Calculated properties

Task: estimate the DLPNO-CCSD(T)/CBS//B3LYP-D4 plus ωB97M-V/SMD solvation result for the aqueous reaction Si(CH3)3(NHSiH3) + HF → SiF(CH3)3 + SiH3(NH2) (undissociated molecules at 1 mol/L in pure water, no explicit solvent) (remark: checked against only a few measurements; the continuum hydrates HF too weakly).
Answer: G(products) − G(reactants) at 25 °C -80.8 kJ/mol

Task: estimate the PBE0-D3(BJ)/SMD//B3LYP-D4 result for the reaction between H3PO4 and Ge(OH)3(SGeH3) in aqueous solution giving P(O)(OH)2(OGe(OH)3) and SH(GeH3) (in pure water, 1 M undissociated molecules, continuum solvation only) (remark: checked against only a few measurements).
Answer: G(products) − G(reactants) at 25 °C 14.5 kJ/mol

Task: estimate the ωB97M-V/SMD//B3LYP-D4 result for the aqueous reaction H3PO4 + H8O7Si5 (SMILES O[Si]12O[SiH2]O[SiH](O[SiH2]O1)O[SiH2]O2) → H11O11PSi5 (SMILES O=P(O)(O)O[Si]1(O)O[SiH2]O[SiH](O[SiH2]O)O[SiH2]O1) (in pure water, 1 M undissociated molecules, continuum solvation only) (remark: checked against only a few measurements).
Answer: G(products) − G(reactants) at 25 °C 17.3 kJ/mol and ΔrE (electronic) -40.1 kJ/mol

Q: What does ωB97M-V/SMD//B3LYP-D4 give for the process HF + Si(OH)(OSiH3)3 → SiF(OSiH3)3 + H2O in the aqueous phase (in pure water, 1 M undissociated molecules, continuum solvation only) (remark: checked against only a few measurements; the continuum hydrates HF too weakly)?
A: The G(products) − G(reactants) at 25 °C is -32.2 kJ/mol and the ΔrE (electronic) is -39.8 kJ/mol.

Q: What does ωB97M-V/SMD//B3LYP-D4 give for the transformation of Si(OH)3(OBF(OH)) into BF(OH)2 and Si(OH)4 by reaction with H2O under aqueous conditions (in pure water, 1 M undissociated molecules, continuum solvation only) (remark: checked against only a few measurements)?
A: The G(products) − G(reactants) at 25 °C is -10.8 kJ/mol and the ΔrE (electronic) is 4.3 kJ/mol.

Q: What does ωB97M-V/SMD//B3LYP-D4 give for the process H2O + SiH(OH)(AsH2)(SiH3) → Si(OH)2(AsH2)(SiH3) + H2 in the aqueous phase (in pure water, 1 M undissociated molecules, continuum solvation only) (remark: checked against only a few measurements)?
A: The G(products) − G(reactants) at 25 °C is -78.6 kJ/mol and the ΔrE (electronic) is -66.0 kJ/mol.

Q: What does PBE0-D3(BJ)/SMD//B3LYP-D4 give for the process Si(OH)3(NH2) + H2O → NH3 + Si(OH)4 in the aqueous phase (in pure water, 1 M undissociated molecules, continuum solvation only) (remark: checked against only a few measurements)?
A: The G(products) − G(reactants) at 25 °C is -42.2 kJ/mol.

Task: estimate the DLPNO-CCSD(T)/CBS//B3LYP-D4 plus ωB97M-V/SMD solvation result for the process H2O + SiHF2(OH) → SiF2(OH)2 + H2 in the aqueous phase (in pure water, 1 M undissociated molecules, continuum solvation only) (remark: checked against only a few measurements).
Answer: G(products) − G(reactants) at 25 °C -86.1 kJ/mol

Task: estimate the PBE0-D3(BJ)/SMD//B3LYP-D4 result for the process H2O2 + SiH(SiH3)2(OSiH3) → H2O + SiH(SiH3)(OSiH3)2 in the aqueous phase (in pure water, 1 M undissociated molecules, continuum solvation only) (remark: checked against only a few measurements).
Answer: G(products) − G(reactants) at 25 °C -501.1 kJ/mol

Q: What does PBE0-D3(BJ)/SMD//B3LYP-D4 give for the aqueous reaction H3PO4 + Zn(OH)(OGa(OH)2(H2O))(H2O)2 → P(O)(OH)2(OGa(OH)2(H2O)) + Zn(OH)2(H2O)2 (in pure water, 1 M undissociated molecules, continuum solvation only) (remark: checked against only a few measurements)?
A: The G(products) − G(reactants) at 25 °C is 31.7 kJ/mol.

Q: What does ωB97M-V/SMD//B3LYP-D4 give for the reaction of H3PO4 with As(OH)2(OAs(OH)2) in aqueous solution to form P(O)(OH)2(OAs(OH)2) and As(OH)3 (in pure water, 1 M undissociated molecules, continuum solvation only) (remark: checked against only a few measurements)?
A: The G(products) − G(reactants) at 25 °C is -15.0 kJ/mol and the ΔrE (electronic) is -11.2 kJ/mol.

Q: What does r2SCAN-D4/SMD//B3LYP-D4 give for the reaction between H2SO4 and Si(OH)(OSiH3)3 in aqueous solution giving Si(OH)(OSiH3)2(OS(O)2(OH)) and SiH3(OH) (in pure water, 1 M undissociated molecules, continuum solvation only) (remark: checked against only a few measurements)?
A: The G(products) − G(reactants) at 25 °C is 23.6 kJ/mol.

Task: estimate the PBE0-D3(BJ)/SMD//B3LYP-D4 result for the reaction between Si(OH)(CH3)2(OSiH3) and H3PO4 in aqueous solution giving Si(OH)(CH3)2(OP(O)(OH)2) and SiH3(OH) (in pure water, 1 M undissociated molecules, continuum solvation only) (remark: checked against only a few measurements).
Answer: G(products) − G(reactants) at 25 °C 3.6 kJ/mol

Task: estimate the ωB97M-V/SMD//B3LYP-D4 result for the process H2O + GeH2(OH)(SiH3) → GeH2(OH)2 + SiH4 in the aqueous phase (in pure water, 1 M undissociated molecules, continuum solvation only) (remark: checked against only a few measurements).
Answer: G(products) − G(reactants) at 25 °C -36.8 kJ/mol and ΔrE (electronic) -22.5 kJ/mol

Q: What does ωB97M-V/C-PCM//B3LYP-D4 give for the process HBr + InCl2(NH2)(H2O) → NH3 + InBrCl2(H2O) in the aqueous phase (in pure water, 1 M undissociated molecules, continuum solvation only) (remark: checked against only a few measurements)?
A: The G(products) − G(reactants) at 25 °C is -46.3 kJ/mol.

Task: estimate the ωB97M-V/C-PCM//B3LYP-D4 result for the formation of SiF3(OOH) and SiH3(NHSiH3) from SiF3(N(SiH3)2) and H2O2 in aqueous solution (in pure water, 1 M undissociated molecules, continuum solvation only) (remark: checked against only a few measurements).
Answer: G(products) − G(reactants) at 25 °C -1.8 kJ/mol

Q: What does r2SCAN-D4/SMD//B3LYP-D4 give for the process CH3C(O)OOH + GeH(GeH3)(SiH3)2 → CH3COOH + GeH(GeH3)(SiH3)(OSiH3) in the aqueous phase (in pure water, 1 M undissociated molecules, continuum solvation only) (remark: checked against only a few measurements)?
A: The G(products) − G(reactants) at 25 °C is -396.3 kJ/mol.

Q: What does LC-ωPBE-D3(BJ)/SMD//B3LYP-D4 give for the aqueous reaction HBr + GaCl2(AsH2)(H2O) → AsH3 + GaBrCl2(H2O) (undissociated molecules at 1 mol/L in pure water, no explicit solvent) (remark: checked against only a few measurements)?
A: The G(products) − G(reactants) at 25 °C is -61.6 kJ/mol.

Task: estimate the ωB97M-V/C-PCM//B3LYP-D4 result for the formation of Si(CH3)3(NH2) and SiF(NH2)3 from Si(CH3)3(NHSi(NH2)3) and HF in aqueous solution (in pure water, 1 M undissociated molecules, continuum solvation only) (remark: checked against only a few measurements).
Answer: G(products) − G(reactants) at 25 °C -90.5 kJ/mol

Task: estimate the r2SCAN-D4/SMD//B3LYP-D4 result for the process H2O + SiH2Cl(SiH3) → HCl + SiH2(OH)(SiH3) in the aqueous phase (in pure water, 1 M undissociated molecules, continuum solvation only) (remark: checked against only a few measurements).
Answer: G(products) − G(reactants) at 25 °C 11.0 kJ/mol

Q: What does ωB97M-V/SMD//B3LYP-D4 give for the aqueous reaction Si(OH)2(OSiH3)(CH=CH2) + H3PO4 → Si(OH)2(CH=CH2)(OP(O)(OH)2) + SiH3(OH) (in pure water, 1 M undissociated molecules, continuum solvation only) (remark: checked against only a few measurements)?
A: The G(products) − G(reactants) at 25 °C is 9.6 kJ/mol and the ΔrE (electronic) is 2.8 kJ/mol.

Q: What does r2SCAN-D4/SMD//B3LYP-D4 give for the process SiHF3 + H2O → SiF3(OH) + H2 in the aqueous phase (in pure water, 1 M undissociated molecules, continuum solvation only) (remark: checked against only a few measurements)?
A: The G(products) − G(reactants) at 25 °C is -93.1 kJ/mol.

Q: What does r2SCAN-D4/SMD//B3LYP-D4 give for the process Si(OH)3(NHCH3) + HF → CH3(NH2) + SiF(OH)3 in the aqueous phase (in pure water, 1 M undissociated molecules, continuum solvation only) (remark: checked against only a few measurements; the continuum hydrates HF too weakly)?
A: The G(products) − G(reactants) at 25 °C is -90.6 kJ/mol.

Task: estimate the ωB97M-V/C-PCM//B3LYP-D4 result for the process H2O + Si(OH)2(GeH3)2 → Si(OH)3(GeH3) + GeH4 in the aqueous phase (in pure water, 1 M undissociated molecules, continuum solvation only) (remark: checked against only a few measurements).
Answer: G(products) − G(reactants) at 25 °C -114.1 kJ/mol